We ran vdW-DF3-opt2 on rock-salt InN and found that its density of states within about 0.4 eV of the Fermi level is 0.184 states/eV per atom, its shear modulus (Hill average) is 100.7 GPa, its Young's modulus (Hill average) is 251.6 GPa, its elastic constant C11 is 270.6 GPa, its elastic constant C12 is 116.0 GPa and its elastic constant C44 is 120.1 GPa.